[r2SCAN+rVV10 with HSE06 band edges] orthorhombic Pb3O4(100)/cubic SrF2(110), coincidence cell 3: VBM of the film relative to the substrate = 3.86 eV, CBM of the film relative to the substrate = -3.47 eV